Calculated properties

Crystal; Symmetry; Method; Average formation energy E_f for a vacancy set [eV]
Co3IrSi8; #221; r2SCAN; 1.59
ScZrCu2GeSi; I4mm; r2SCAN; 2.09
MoIr2; #11; r2SCAN; 2.51
Co3GeSi5; #156; r2SCAN; 1.42
Th3ZrNi4; #25; r2SCAN; 1.57
LaCuSi; P63/mmc; r2SCAN; 2.08
Sc2Zr3Si3; #193; r2SCAN; 2.76
TiMoCo2Si2; #31; r2SCAN; 2.53
V5Ni2Ru; #115; r2SCAN; 2.61
Zr2TaSi2; P4/mbm; PBEsol; 3.28
MnFe2Co3; #164; r2SCAN; 2.26
Zr3Fe5Al; #194; r2SCAN; 2.60
Hf3Si2; #127; r2SCAN; 2.69
Sc2MoAl3; #166; r2SCAN; 2.37
Mn2Co3Al; Cmmm; r2SCAN; 1.70
Hf2Co3Al; #166; r2SCAN; 2.20